Computed values

Task: estimate the ωB97M-V//ωB97X-D3(BJ) result for the gas-phase dissociation Si(vinyl)Cl2 → SiCl2 + C2H3 (remark: not checked against measurements).
Answer: bond dissociation energy at 0 K 2.23 eV

Task: estimate the a mean-field microkinetic model on optB88-vdW//rev-vdW-DF2 (worse than guessing on published processes) result for thermally activated (plasma-free) ALD of Al₃Ti on Al₃Ti(110) with Al termination, half-cycles in the order Ti(CH₃)Cl₃, AlH(CH₃)₂ (doses: 10 Pa for 2 s then 100 Pa for 10 s, with 5 s purges) (remark: this model missed its lab check; the model has no sink for the precursor's carbon, so any that stays limits growth; saturation is unsure, as dense layers rebuild the surface; the cycles deposit an excess of the co-reactant's metal, with solid C favoured; the co-reactant alone keeps depositing its own metal).
Answer: net growth per cycle of aluminum at a deposition temperature of 400 °C 630000 atoms/nm² and net growth per cycle of titanium at a deposition temperature of 400 °C 0.015 atoms/nm²

Task: estimate the rev-vdW-DF2 result for germanium incorporated at one Si lattice site 4.4 Å beneath the Si-terminated (112) surface of WSi₂ (tetragonal).
Answer: Ge height above the topmost atoms of the clean surface -4.38 Å, distance of Ge from the ideal lattice position 0.03 Å, d_min(Ge–W) 2.62 Å, d_min(Ge–Si) 2.65 Å, QTAIM charge of Ge -0.15 e and greatest distance moved by a host atom 0.16 Å

Task: estimate the r2SCAN on r2SCAN+rVV10 geometries result for an F atom (in F3Si; bonded to Si; one of 3 alike) of reacted SiF4 (split into F3Si (on Si) and F (on Si)) on NiSi(010) (clean surface, Pnma indexing, b = shortest axis) (adsorbate coverage of 0.89 per nm²) (remark: the thin slab distorts; the surface is metastable, as it has a lower form; other products may be lower).
Answer: initial-state Bader charge of F (no core hole) -0.85 e, Q_Bader of F (final state, incl. core-hole charge) -0.05 e, adsorbate Bader electron gain in the core-hole state (overstates charge transfer) 0.54 and max–min spread in initial-state F 1s chemical shifts among like atoms 0.16 eV